DFT results

Q: What does PET-OMat-S (machine-learned potential) give for ZnSrBaGe (Amm2)?
A: The lowest optical phonon frequency at Γ (imaginary shown as negative) is 69.86 1/cm.

Task: estimate the AM05 result for B2 cobalt monoaluminide (Pm-3m) (under +1.5% shear between [001] and [110]).
Answer: lowest optical phonon frequency at Γ (imaginary shown as negative) 335.7 1/cm

Q: What does PET-MAD-S 1.6 (machine-learned potential) give for aluminum orthoniobate (P2/c)?
A: The lowest optical phonon frequency at Γ (imaginary shown as negative) is 154.9 1/cm.

Q: What does DFT (r2SCAN) give for MgK2GeSe4 (I-42m)?
A: The lowest optical phonon frequency at Γ (imaginary shown as negative) is 78.77 1/cm, the relative permittivity εr (electronic contribution, averaged over directions) is 4.681, the long-wavelength refractive index n∞ averaged over polarisation directions is 2.163 and the signed birefringence (nε − nω) is 0.163.